Computed values

Q: What does DFT-HSE06 give for the (010) facet of orthorhombic SrIn2Se4 (strontium indium selenide) [#70] (top layer half a layer of Sr, then Se, In2Se2, Se, Sr and Se, from the bulk band edges)?
A: The electron affinity is 2.46 eV.

Q: What does r2SCAN+rVV10 give for the (001) monoclinic Cu2CdGeTeSe3 surface [#8] (top layer half a layer of Cu, then 2 Se, from the bulk band edges)?
A: The ionization energy is 4.91 eV.